## CaAl2Te4 [I422]
PBEsol results
shear modulus (VRH average): 16.29 GPa
Young's modulus (Voigt–Reuss–Hill average): 41.54 GPa
c11: 38.66 GPa
c12: 26.52 GPa
c13: 17.25 GPa

## Al2LuLaO6 [P4/mmm, No. 123]
WC results
calculated band gap: 3.2 eV